First-principles data

We ran r²SCAN+rVV10 on CsZnNpSe$_3$ (Cmcm, No. 63) and found that its site-projected magnetic moment of Np is 3.73 μ_B.
We ran r²SCAN+U on YIG (Y$_3$Fe$_5$O$_{12}$) and found that its site-projected magnetic moment of O is 0.07 μ_B. As measured, it has an ordered moment of 0.032 μB (garnet, for O, 298 K, polarized neutron diffraction).
When CoZn$_2$Al$_6$ (P-62m, No. 189) is calculated with r2SCAN, the site-projected magnetic moment of Co is 0.55 μ_B.
We ran r2SCAN on TiFe2Ni (P4/mmm) and found that its site-projected magnetic moment of Ti is -0.75 μ_B, its site-projected magnetic moment of Fe is 2.45 μ_B and its site-projected magnetic moment of Ni is 0.18 μ_B.